DFT results

DFT (r2SCAN) run on BaAl2Ge2 [I4/mmm], (101) surface, 8.1 Å film finished: density of states within about 0.2 eV of the Fermi level = 0.336 states/eV per atom
HISS run on CrMnSe4 [P2/m] finished: net magnetic moment = 0.86 μB/atom
OFR2 run on AuNbS3 [Cmcm], neutral hydrogen at an interstitial site, 30-atom supercell, elemental reference states (remark: doubtful: it includes the strain energy of another functional's geometry) finished: formation energy = 0.66 eV
hybrid DFT (HSE06) run on BSe, neutral Se vacancy in a sheet, 36-atom cell finished: ionization energy = 4.70 eV
DFT (LDA) run on Ag9Ge2O8I [C2/m], chlorine at the oxygen position (site 3 of 3), substitution level 1/16 finished: density of states within about 0.4 eV of the Fermi level = 0.079 states/eV per atom
hybrid DFT (HSE06) run on PtSi4P4 [P1], As substituting for P (site 3 of 4), 12.5% As finished: calculated widest gap near the Fermi level = 0.395 eV, calculated gap between filled and empty levels = 0.395 eV
vdW-DF2 run on (110)-oriented Cs3Au2Br surface [P4/mmm], t_film = 5.9 Å finished: ionization energy = 4.48 eV
hybrid DFT (HSE06) run on (010)-oriented Pd6ZnIn5 surface [C2/m], t_film = 20.5 Å finished: density of states within about 0.2 eV of the Fermi level = 0.302 states/eV per atom
PBE0 run on TlIO3 [R3m], neutral I-on-Tl antisite, 45-atom cell finished: net spin moment of the cell = 2 μB, largest spin moment on one atom = 1.177 μB
optB88-vdW run on Ni3Sn-type Ni3In, vanadium at the indium position, 25% V doping finished: net spin moment of the cell = 0.001 μB, largest spin moment on one atom = 0.001 μB
WC run on As2O3, germanium at the arsenic position (site 2 of 2) in a sheet, substitution level 1/8 finished: ionization energy = 5.47 eV
SCAN run on (11-20)-oriented Cd2HgS3 surface [P3m1], t_film = 8.3 Å finished: calculated band gap = 1.58 eV
DFT (r2SCAN) run on (001)-oriented ordered PbS0.5Te0.5 surface [C2/m], t_film = 21.5 Å finished: electron affinity = 3.48 eV
DFT (r2SCAN) run on YNiAl4 [P2_1/m], neutral nickel-site vacancy, supercell of 24 atoms finished: density of states within about 0.4 eV of the Fermi level = 0.317 states/eV per atom
DFT-PBEsol run on RbMnO6I [P312], neutral native manganese interstitial, supercell of 27 atoms (remark: doubtful: the moment doesn't fit the electron count, so bands are partly filled on this k-mesh) finished: net spin moment of the cell = 15.34 μB, largest spin moment on one atom = 3.628 μB
DFT (LDA) run on CoPTe [P213], (001) surface, 5.8 Å film (remark: doubtful: it includes the strain energy of another functional's geometry) finished: surface energy = 1.09 J/m2
DFT-PBEsol run on La2FePdO6 [R-3] (remark: not the ground state) finished: density of states within about 0.4 eV of the Fermi level = 0.381 states/eV per atom, spin polarisation near the Fermi level = -45.36 %, largest spin moment on one atom = 2.737 μB
PET-OMAD-S (machine-learned potential) run on In2SbBi [I-42d] finished: formation energy = -0.01 eV/atom
rev-vdW-DF2 run on (11-20)-oriented SrHSBr surface [P6_3mc], t_film = 7.0 Å finished: calculated band gap = 3.02 eV
SevenNet-0 (machine-learned potential) run on Y2Ga2Se [R-3m], sulfur at the selenium position, substitution level 1/7 finished: substitution energy = -0.30 eV
DFT-PBEsol run on Hf3Sn5B4N4 [Cm] finished: volume = 15.6 Å³/atom
DFT-PBEsol run on ordered HfAs0.5P0.5 [R3m] finished: calculated band gap = 0.00 eV
DFT-PBEsol run on CuO [P4_2/mmc] finished: density of states within about 0.4 eV of the Fermi level = 0.568 states/eV per atom
rMS-RPBEl run on FeAu4, film with its surfaces parallel to the (101) planes, ~8 Å thick ({551} of the parent cubic lattice), outermost Au replaced by Hg finished: net magnetic moment = 0.64 μB/atom